Q: What does PET-MAD-S 1.6 (machine-learned potential) give for PAs$_{3}$Te$_{6}$ (#11)?
A: The E$_{form}$ is 0.06 eV per atom.